{"compound": "monoclinic HfO2", "space_group": "P21/c", "system": "Rh on Hf's site, net spin 1 μB at charge -2 and 0 μB at charge -3, in a metastable form at charge -2", "method": "DD-r²SCAN + one-dimensional multiphonon theory with HSE06 coupling", "remark": "depends on where the coupling is taken; such values missed their lab check badly, and real capture can be far faster", "σ_n (direct multiphonon, 300 K, q = -2) [cm²]": 4.2e-24}
{"compound": "GaN", "system": "K replacing Ga (KGa), spin magnetic moments of 1 and 0 μB in charge states -1 and -2, respectively", "method": "HISS + one-dimensional multiphonon theory with HSE06 coupling", "remark": "from an extrapolated curve; other routes probably dominate; such values missed their lab check badly, and real capture can be far faster", "σ_p(T = 300 K) for direct multiphonon capture of a hole at a defect of charge -2 [cm²]": 1.3e-19}
{"compound": "Si", "system": "Pt–Ga defect pair (PtSi–GaSi), spin magnetic moments of 1 and 0 μB in charge states 0 and -1, respectively", "method": "HISS + one-dimensional multiphonon theory with HSE06 coupling", "remark": "the spin is unsure; from an extrapolated curve; such values missed their lab check badly, and real capture can be far faster", "σ_n (direct multiphonon, 300 K, q = 0) [cm²]": 2.1e-17}
{"compound": "InGaZnO4", "space_group": "P2/m", "system": "H–Li defect pair (H_i–Li_Zn), cation-ordered cell, M = 1 μB at charge +1, M = 0 μB at charge 0", "method": "HSE06 + one-dimensional multiphonon theory", "remark": "from an extrapolated curve; such values missed their lab check badly, and real capture can be far faster", "σ_p(T = 300 K) for direct multiphonon capture of a hole at a defect of charge 0 [cm²]": 3.8e-17, "σ_p(T = 150 K) for direct multiphonon capture of a hole at a defect of charge 0 [cm²]": 2.8e-18, "σ_p(T = 450 K) for direct multiphonon capture of a hole at a defect of charge 0 [cm²]": 1.2e-16, "hole trapping coefficient at 300 K via direct multiphonon emission, trap charge state 0 prior to capture [cm³/s]": 3.1e-10, "apparent activation energy E_σ for hole capture at charge 0, from the cross-section near 300 K [eV]": 0.09}
{"compound": "4H-SiC", "space_group": "P63mc", "system": "Ta on Si's site, on the quasi-cubic site of Si, net spin 0 μB at charge +1 and 1 μB at charge 0", "method": "HSE06 + one-dimensional multiphonon theory", "remark": "from an extrapolated curve; other routes probably dominate; depends on where the coupling is taken; such values missed their lab check badly, and real capture can be far faster", "σ_n (direct multiphonon, 300 K, q = +1) [cm²]": 4.1e-17, "σ_n (direct multiphonon, 150 K, q = +1) [cm²]": 6e-17, "σ_n (direct multiphonon, 450 K, q = +1) [cm²]": 3.6e-17, "electron capture coefficient C_n at 300 K by direct multiphonon capture, initial charge state +1 [cm³/s]": 8e-10, "activation energy of the electron capture cross-section near 300 K, charge state +1 [eV]": -0.01}
{"compound": "beta-Si3N4", "system": "vacancy–Ge defect pair (VN–GeSi), N site surrounded by 3 Si atoms averaging 1.73 Å away, m_tot(q = +1) = 0 μB, m_tot(q = 0) = 1 μB, q = +1 not in its ground-state configuration", "method": "HISS + one-dimensional multiphonon theory with HSE06 coupling", "remark": "from an extrapolated curve; other routes probably dominate; depends on where the coupling is taken; such values missed their lab check badly, and real capture can be far faster", "σ_n (direct multiphonon, 300 K, q = +1) [cm²]": 4.7e-20}